First-principles data

DFT-r2SCAN gives Cd2SnSe3 [P-3m1] a formation energy from the elements of -0.58 eV atom⁻¹.